Computed values

ordered Hf0.5Zr0.5O2 (#7), Y-on-Hf substitution neighboring a W-on-Hf substitution, polar orthorhombic phase, Hf and Zr in alternate (001) planes, charge -1, spin 1, about C1 symmetry, nucleus: W with 7 O at 2.03 to 2.29 Å, part of the defect and with the most spin by HSE06 (remark: transition-metal guests' couplings missed their lab check; much of the isotropic part may be the PAW potential's error; the PAW potential made test molecules' isotropic parts too large; the orbital term is left out, and may be large; the isotropic part lacks core polarization; in a test radical the isotropic part was over 25% off the all-electron value) => tungsten-183 principal hyperfine parameter of least magnitude -162 MHz, ¹⁸³W hyperfine tensor principal value of intermediate magnitude -189 MHz, ¹⁸³W principal hyperfine coupling constant of largest magnitude -192 MHz
baddeleyite-type hafnium dioxide, W-on-Hf substitution neighboring a La-on-Hf substitution, charge -2, spin 3/2, about C1 symmetry, nucleus: W with 6 O at 2.03 to 2.20 Å, part of the defect and with the most spin by HSE06 (remark: transition-metal guests' couplings missed their lab check; much of the isotropic part may be the PAW potential's error; the PAW potential made test molecules' isotropic parts too large; the orbital term is left out, and may be large; the isotropic part lacks core polarization; in a test radical the isotropic part was over 25% off the all-electron value) => tungsten-183 principal hyperfine parameter of least magnitude -167 MHz, ¹⁸³W hyperfine tensor principal value of intermediate magnitude -172 MHz, ¹⁸³W principal hyperfine coupling constant of largest magnitude -174 MHz